Calculated properties

amorphous InGaO_x (In/Ga = 1/2), Ga atom (bonded to 4 O; 3.38 Å from the defect) at an O vacancy (charge 0; the missing O was bonded to 3 Ga; nearest metals Ga at 1.5 Å, Ga at 1.5 Å, Ga at 2.4 Å, Ga at 3.0 Å and Ga at 3.0 Å) by r2SCAN (remark: not checked against measurements; a learned potential made the glass; with the core hole its sign may differ) -> Ga 1s BE shift (initial state only) vs. mean Ga BE of the defect-free film -0.07 eV, defect-induced initial-state shift in the Ga 1s binding energy of the same atom 0.12 eV
a-In–Ga–Zn–O with cation ratio In:Ga:Zn = 1:4:1, Ga atom (bonded to 4 O; 3.92 Å from the defect) at an O vacancy with one H 2.5 Å away (charge +1; as H on metal; the missing O was bonded to 3 Ga; the metals nearest to the vacant site are Ga at 1.8 Å, Ga at 2.2 Å, Ga at 2.3 Å, Zn at 2.8 Å and Ga at 3.1 Å) by r2SCAN (remark: not checked against measurements; a learned potential made the glass; without the cell's charged background, about 0.2 eV higher per unit of positive charge; with the core hole its sign may differ) -> Ga 1s BE shift (initial state only) vs. mean Ga BE of the defect-free film 0.07 eV, defect-induced initial-state shift in the Ga 1s binding energy of the same atom 0.09 eV